{"formula": "tetragonal PbSnSe2", "sg": "#123", "case": "+1.6% equibiaxial strain in (001), other strain components zero", "xc": "PET-OMAD-S (machine-learned potential)", "lowest optical phonon at the zone centre (negative if imaginary) [cm⁻¹]": -56.12}
{"formula": "hexagonal RbScO2", "sg": "#194", "xc": "PET-OMAD-S (machine-learned potential)", "lowest optical phonon at the zone centre (negative if imaginary) [cm⁻¹]": 67.85}
{"formula": "tetragonal NdRuSi3", "sg": "#107", "xc": "SevenNet-0 (machine-learned potential)", "lowest optical phonon at the zone centre (negative if imaginary) [cm⁻¹]": 62.81}
{"formula": "Ga2Al2As3Bi", "sg": "R3m", "xc": "PET-OMAD-S (machine-learned potential)", "lowest optical phonon at the zone centre (negative if imaginary) [cm⁻¹]": 34.51, "mean lattice thermal conductivity at 300 K [W/(m K)]": 7.958, "lattice thermal conductivity across the c axis at 300 K [W/(m K)]": 10.62, "lattice thermal conductivity along the c axis at 300 K [W/(m K)]": 2.634, "mean lattice thermal conductivity at 300 K with a single isotope of each element [W/(m K)]": 7.995}
{"formula": "trigonal In3Ga3N4As2", "sg": "#156", "xc": "PET-MAD-S 1.6+D3(BJ) (machine-learned potential)", "lowest optical phonon at the zone centre (negative if imaginary) [cm⁻¹]": 26.91}
{"formula": "CaRuCoAs2", "sg": "I-4m2", "xc": "MACE-MPA-0 (machine-learned potential)", "remark": "doubtful: it relaxed to a cell whose proportions differ from the given one's by over 8%", "lowest optical phonon at the zone centre (negative if imaginary) [cm⁻¹]": 116.6}
{"formula": "monoclinic Y2Mn2CSi2", "sg": "#12", "case": "at 1.5 GPa", "xc": "PET-OMat-S (machine-learned potential)", "lowest optical phonon at the zone centre (negative if imaginary) [cm⁻¹]": 136.7}
{"formula": "monoclinic YCuSnSe2S", "sg": "#9", "case": "+2.4% (100) biaxial strain", "xc": "GGA-PBEsol", "lowest optical phonon at the zone centre (negative if imaginary) [cm⁻¹]": 36.96}